First-principles data

formula & space group & system & theory & result \\
\hline
CaBi2O4 & No. 166 & - & LDA & calculated E_gap 2.3 eV \\
CdHgS2 & R3m & (11-20) surface, 6.2 Å film & LDA & valence band maximum below the vacuum level 5.7 eV \\